## LaInPO in R-3m, at 600 K
r2SCAN results
lattice thermal conductivity: 4.2 W/(m K)
isotopically pure lattice thermal conductivity: 4.2 W/(m K)
lattice thermal conductivity in 100 nm grains: 2.7 W/(m K)
lattice thermal diffusivity: 2.3 mm²/s
isochoric heat capacity: 1.83 MJ/(m³ K)
heat capacity weighted anharmonic linewidth percent of frequency: 3.7

## HfB2O5 in P21/c
r2SCAN results
rms displacement along one axis at 0 K (Hf): 0.026 Å
rms displacement along one axis at 0 K (B): 0.047 Å
rms displacement along one axis at 0 K (O): 0.048 Å

## In2 Mn3 O14 Sb3 in C2/m
r2SCAN+U results
remark: has imaginary modes; without LO-TO splitting
highest zone-center phonon: 852 cm⁻¹

## SD-Li2PO2N
r2SCAN results
strongest Raman line: 688 cm-1
strongest Raman line percent of area: 24
strongest Raman line efficiency: 24 ×10⁻⁹ per cm per sr
total Raman efficiency: 100 ×10⁻⁹ per cm per sr
mean electronic permittivity: 2.85

## spinel MnCr2S4
r2SCAN results
mean on site force constant (Mn): 118 N/m
mean on site force constant (Cr): 193 N/m
mean on site force constant (S): 148 N/m

## Cl8 Hg2 Pd1 Rb2 in C2/m, p-type carriers
HSE06+SOC results
highest power factor over relaxation time (300 K): 5.9 ×10¹⁰ W/(m K² s)
highest power factor over relaxation time (600 K): 4.5 ×10¹⁰ W/(m K² s)
highest power factor over relaxation time (900 K): 3.6 ×10¹⁰ W/(m K² s)

## Pt2 Se3 Tl1 in P-3m1, T = 300 K
r2SCAN results
frequency below which heat is carried in 100 nm grains (50%): 33 cm-1
frequency below which heat is carried in 100 nm grains (90%): 173 cm-1

## Ni1 P1 Zr4 in P4/mcc
r2SCAN results
highest phonon energy: 39 meV